When Ag$_{Si}$ in alpha-quartz silica (μ$_{tot}$(q = 0) = 1 μB, μ$_{tot}$(q = -1) = 0 μB) is calculated with DFT-HSE06 (remark: a lower electronic state was found; such barriers missed their lab check, and real ones can be far lower), the Marcus-theory energy barrier to hole capture, initial charge -1 is 0.31 eV.

When As$_{Ga}$ in monoclinic gallium oxide (gallium site having 6 oxygen neighbours, mean distance 2.00 Å, excess of spin-up over spin-down worth 1 μB at charge +1 and 0 μB at charge 0, charge +1 relaxed to a metastable form) is calculated with DFT-r2SCAN (remark: one charge is never the lowest (negative U); such barriers missed their lab check, and real ones can be far lower), the Marcus barrier for conduction-band electron capture by the +1 charge state is 0.00 eV.

We ran DFT-HSE06 on Al on C's site in 4H-SiC (P63mc) (on the quasi-cubic site of C, net spin 2 μB at charge +3 and 1 μB at charge +2) (remark: the spin is unsure; the same atoms are lower as another defect; such barriers missed their lab check, and real ones can be far lower) and found that its Marcus barrier for conduction-band electron capture by the +3 charge state is 2.31 eV, its classical hole trapping barrier from configuration-coordinate potential energy curves, defect charge +2 before capture is 0.03 eV and its Marcus-theory energy barrier to hole capture, initial charge +2 is 0.02 eV.

When Tc$_{Zr}$ in baddeleyite (zirconia) (μ$_{tot}$(q = -2) = 1 μB, μ$_{tot}$(q = -3) = 2 μB) is calculated with DD-r²SCAN (remark: the spin is unsure; a lower electronic state was found; one charge is never the lowest (negative U); one vibration describes it poorly; from an extrapolated curve; such barriers missed their lab check, and real ones can be far lower), the Marcus barrier for conduction-band electron capture by the -2 charge state is 0.27 eV.

When the H$_{i}$-Mg$_{Hf}$ associate in HZO (Pc) (spin magnetic moments of 1 and 0 μB in charge states +2 and +1, respectively, metastable in charge state +1) is calculated with DFT-HSE06 (remark: the host also self-traps holes; from an extrapolated curve; such barriers missed their lab check, and real ones can be far lower), the Marcus-theory energy barrier to hole capture, initial charge +1 is 0.10 eV.

We ran DD-r²SCAN on Sb$_{La}$ in A-type lanthanum oxide (spin magnetic moments of 1 and 0 μB in charge states -1 and -2, respectively, metastable in charge state -1) (remark: one charge is never the lowest (negative U); such barriers missed their lab check, and real ones can be far lower) and found that its Marcus barrier for conduction-band electron capture by the -1 charge state is 0.35 eV.

We ran HISS on W$_{Ti}$ in rutile (titanium dioxide) (μ$_{tot}$(q = +2) = 0 μB, μ$_{tot}$(q = +1) = 1 μB) (remark: depends on the cell's size; the host also self-traps holes; from an extrapolated curve; such barriers missed their lab check, and real ones can be far lower) and found that its Marcus-theory energy barrier to hole capture, initial charge +1 is 1.15 eV.

We ran HISS on Ru$_{In}$ in zinc-blende indium phosphide (F$\bar{4}$3m) (μ$_{tot}$(q = 0) = 1 μB, μ$_{tot}$(q = -1) = 2 μB) (remark: such barriers missed their lab check, and real ones can be far lower) and found that its Marcus barrier for conduction-band electron capture by the 0 charge state is 0.04 eV and its Marcus-theory energy barrier to hole capture, initial charge -1 is 1.26 eV.